First-principles data

1. clean Mo(110), surface Mo atom (bonded to 10 Mo, and to 2 C of the adsorbate; 0.1 Å above the adsorbate-free surface's top heavy atom; one of 2 alike) beside intact adsorbed SiPh(OMe)3, adsorbed at an areal density of 0.65/nm²: r2SCAN ΔSCF on r2SCAN+rVV10 geometries (remark: its lab check passed, but had no case like this) core-level Mo 3d5/2 binding energy (from the Fermi level, calibrated to one measured line) 227.75 eV, core-level Mo 3d5/2 binding-energy shift (relative to the substrate's own line) -0.15 eV, initial-state part of the Mo 3d5/2 shift (relative to the substrate's own line) -0.06 eV, final-state (screening) part of the Mo 3d5/2 shift (relative to the substrate's own line) -0.09 eV
2. clean anatase TiO2(101), Mo atom (bonded to O and 4 Cl, and to O of the surface) of intact adsorbed MoOCl4, adsorbed at an areal density of 0.86/nm²: PBEsol ΔSCF on r2SCAN+rVV10 geometries (remark: its lab check passed, but had no case like this; partly dissociated, with a bond stretched by over 18%; its calibration, in a metal, may not carry over; at best metastable, as a reacted form is lower; less sure, as electrons probably drifted into a level that the hole pulls down; functionals disagree widely; less sure for a transition metal in a compound) core-level Mo 3d5/2 binding energy (from the vacuum level of the adsorbate-free surface, calibrated to one measured line) 237.73 eV